crystal & symmetry & system & method & remark & result & observed \\
\hline
SnTiSrBaO₆ & P4/mmm & 2/2 SL & rigid-ion Morse (force field) & - & elastic constant C44 106.6 GPa & - \\
CdCaAsH & P4/mmm & 2/2 SL & MACE-MPA-0 (machine-learned potential) & - & volume 20.1 Å³ per atom & - \\
TaN & I4₁md & - & SCAN & - & hole mass (harmonic mean over directions) 0.179 m_e & - \\
ordered AlAs₀.₅Sb₀.₅ & R3m & - & DFT-LDA & - & lattice constant a 4.162 Å; lattice constant c 20.44 Å; density 4.072 g/cm³; mean distance to the nearest neighbour 2.502 Å; mean distance from Sb to its 4 nearest neighbours 2.609 Å & - \\
SnZrSe₂S₂ & P2/m & 4/4 SL & PBE+D3(BJ) & - & volume 23.8 Å³ per atom & - \\
MoTe₂ & - & sheet, two monolayers stacked with a 180° twist, tellurium above tellurium & PBE+D3(BJ) & - & lattice constant a 3.498 Å; mean distance to the nearest neighbour 2.718 Å; height between the outermost atoms 11.24 Å; spacing of the two layers' centres 7.602 Å & - \\
In3GaTeSeS2 & P3m1 & 1 + 1 superlattice & PBE+D3(BJ) & - & energy of formation -0.50 eV per atom & - \\
Bi₂SnInCu₂Pd₂ & P3m1 & 2/2 SL & r2SCAN meta-GGA & - & volume 20.7 Å³ per atom & - \\
GeC & - & sheet, two layers, turned 180°, C over Ge & DFT (PBE) & - & ionization potential 4.88 eV & - \\
Ni₄PdFeMn₂ & P-4m2 & 1/1 SL & revPBE & - & net moment 1.47 μB per atom & - \\
ordered In₀.₅Ga₀.₅Se & - & sheet, 2L, parallel, top-layer Se over bottom-layer Ga & PBE+D3(BJ) & doubtful & ionization potential 5.37 eV & - \\
Cu₃PtNiIr & P3m1 & 1/1 SL & r2SCAN meta-GGA & - & density of states within about 0.4 eV of the Fermi level 0.637 states/eV per atom; spin polarisation near the Fermi level -17.08 %; largest spin moment on one atom 0.803 μB & - \\
TaWSe4 & P-6m2 & - & PBE+D3(BJ) & - & density 9.172 g/cm³; mean distance to the nearest neighbour 2.563 Å; lattice constant a 3.350 Å; lattice constant c 12.68 Å; mean distance from Se to its 3 nearest neighbours 2.563 Å & W0.50Ta0.50Se2 (alloy, CdCl2 type, R-3m): density 8.999 g/cm³ (powder, X-ray density) \\
Cd2PCl & P3m1 & - & DFT (PBEsol) & - & volume 27.2 Å³ per atom & - \\
NiPdGeSi & Pm & - & DFT-LDA & - & volume 13.6 Å³ per atom & - \\
ordered W₀.₅Mo₀.₅Se₂ & P-6m2 & - & r2SCAN+rVV10 & doubtful: it includes the strain energy of another functional's geometry & energy of formation -0.67 eV per atom & - \\